MnBaO2 (No. 152), (01-12)-oriented surface, slab: large by the study of adsorption in HSE06+D4 (starting from r²SCAN's structures) => E_ads of CO (HSE06+D4) -0.33 eV
Mo2P (No. 62), (101)-oriented surface by r²SCAN => WF 4.61 eV